* Sr$_6$PtBi$_2$ (10$\bar{1}$0) surface (space group P$\bar{6}$2m, hexagonal), film thickness 15.2 Å: r²SCAN work function Φ 2.40 eV